| compound | space group | expt. | functional | result |
|---|---|---|---|---|
| bismuth telluroiodide (BiTeI) | P3m1, trigonal | band gap 0.38 eV; BiTeI (P-3m1): band gap 0.38 eV | hybrid DFT (HSE06) | computed lowest direct bandgap 1.62 eV; computed band gap in the presence of spin-orbit coupling 0.34 eV |
| RbPdCrF₆ (rubidium palladium chromium fluoride) | P4₂/mmc, tetragonal | - | r2SCAN+U | average volume per atom 15.3 Å3/atom |
| Eu₂AsBr | R-3m, rhombohedral | - | DFT (PBE) | max. atomic moment 6.79 μ_B; μ_0M_s 1.33 T; absolute DOS spin polarization at EF 96 %; energy gain of the FM state over the most stable alternative spin configuration 6 meV per magnetic atom |
| ThNTe | P4/nmm, tetragonal | - | r2SCAN+rVV10 | total magnetic moment per atom 0.00 μB/atom |